| crystal | symmetry | functional | remark | bulk modulus K [GPa] |
|---|---|---|---|---|
| BiI₂ | #12 | r²SCAN+D3(BJ) | - | 13 |
| CuIn₃P₂Te₂ | #115 | r²SCAN | - | 58 |
| MnFe₅Cd₄ | #123 | PBEsol | doubtful | 137 |
| Ti₆NbAl₅ | #10 | MACE-MPA-0 (machine-learned potential) | - | 127 |